elementary step CHCCHC* → 2CHC* on the Rh(100) surface
functional: r2SCAN+rVV10//rev-vdW-DF2
remark: the same calculation in rev-vdW-DF2 missed its lab check
reaction barrier measured from the adsorbed reactant: 0.91 eV